a-Ga2O3, Ga atom (bonded to 4 O; 2.96 Å from the defect) at an O vacancy (charge +2; the missing O was bonded to 2 Ga; nearest metals Ga at 2.4 Å, Ga at 2.7 Å, Ga at 3.0 Å, Ga at 3.3 Å and Ga at 3.5 Å) by LAK on r²SCAN geometries (remark: such values missed their lab check; a learned potential made the glass) → ⁷¹Ga QCC (C_Q) -22.8 MHz
In-Ga-Zn oxide (amorphous, 1:3:2 metal atomic ratio), Ga atom (bonded to 5 O; to 4 O without the defect; 3.64 Å from the defect) at an O vacancy (charge 0; the missing O was bonded to 2 In and 1 Ga; nearest metals Ga at 1.6 Å, In at 1.7 Å, In at 2.2 Å, Zn at 2.7 Å and Ga at 2.7 Å) by HSE06 on r²SCAN geometries (remark: such values missed their lab check; a learned potential made the glass) → ⁷¹Ga QCC (C_Q) 26.5 MHz
In-Ga-Zn oxide (amorphous, 1:4:1 metal atomic ratio), Ga atom (bonded to 4 O; 3.69 Å from the defect) at interstitial H (charge -1; as H on metal; nearest metals Zn at 1.6 Å, Ga at 1.8 Å, Ga at 2.7 Å, Ga at 3.4 Å and Ga at 3.4 Å) by LAK on r²SCAN geometries (remark: such values missed their lab check; a learned potential made the glass; usually not the lowest form at this charge) → ⁷¹Ga QCC (C_Q) -12.4 MHz
In-Ga-Zn oxide (amorphous, 2:1:1 metal atomic ratio), Ga atom (bonded to 4 O; 2.73 Å from the defect) at an O vacancy (charge +2; the missing O was bonded to 2 In and 1 Zn; nearest metals In at 2.5 Å, In at 2.5 Å, Zn at 2.6 Å, Ga at 2.7 Å and Ga at 3.4 Å) by LAK on r²SCAN geometries (remark: such values missed their lab check; a learned potential made the glass) → ⁷¹Ga QCC (C_Q) 21.6 MHz